First-principles data

compound & case & method & remark & result \\
\hline
COH adsorbed on Co(0001) & - & RPBE//rev-vdW-DF2 & the same calculation in rev-vdW-DF2 missed its lab check & reaction energy to form it from the gases CH$_{4}$, H$_{2}$O and H$_{2}$ 2.01 eV \\
HCOO adsorbate on Rh(211) & - & rev-vdW-DF2 & this method missed its lab check & reaction energy to form it from the gases H$_{2}$O, CH$_{4}$ and H$_{2}$ 0.70 eV \\
interstitial N$_{2}$ molecule in InGaZnO$_{4}$ (amorphous, 270 K/ps cooling) & at a site beside a void where it rests at charge 0 as an N2 molecule, with N bonded to no metal, and N bonded to no metal, Fermi level at the conduction band minimum, against N2 gas & HSE06 (relaxed in HSE06) & a learned potential made the glass; not checked against measurements; without dispersion; one site in one model & defect formation energy E^f[X^q] for q = 0 1.11 eV \\
Ru(CO)2 adsorbed on Ru(0001) precovered with 11.8 O per nm² & 1.02 nm² cell & RPBE//rev-vdW-DF2 & the same calculation in rev-vdW-DF2 missed its lab check on clean surfaces & formation energy taking Ru(s), CH$_{4}$(g), H$_{2}$O(g) and H$_{2}$(g) as the reference states 4.81 eV; ΔΔE_ads vs. clean surface (positive = weaker binding) 0.98 eV \\
OSiO adsorbed on Ir(111) & - & RPBE//rev-vdW-DF2 & the same calculation in rev-vdW-DF2 missed its lab check & reaction energy to form it from the gases H$_{2}$O, SiH$_{4}$ and H$_{2}$ -0.41 eV \\
BH$_{2}$* on (CH$_{3}$)$_{3}$CN-precovered Mo(110), 2.9 (CH$_{3}$)$_{3}$CN nm⁻² & 1.75 nm² cell & r2SCAN+rVV10//rev-vdW-DF2 & the same calculation in rev-vdW-DF2 missed its lab check on clean surfaces & formation energy with BH$_{3}$(g) and H$_{2}$(g) as reference states -2.58 eV \\
oxygen vacancy in amorphous In–Ga–Zn–O (In:Ga:Zn = 5:1:3) & mean over 3 sites with 3 In + 1 Zn around the O site, Fermi level at the conduction band minimum, against ½O2 & hybrid DFT (HSE06) & a learned potential made the glass; not checked against measurements & defect formation energy E^f[X^q] for q = +2 2.65 eV \\
CH3C(N)NCH(CH)CH2 adsorbed on Al/Co-terminated CoAl(110) & - & r2SCAN+rVV10//rev-vdW-DF2 & the same calculation in rev-vdW-DF2 missed its lab check; the slab's lower magnetic state isn't used & reaction energy to form it from the gases CH$_{4}$, NH$_{3}$ and H$_{2}$ 5.17 eV \\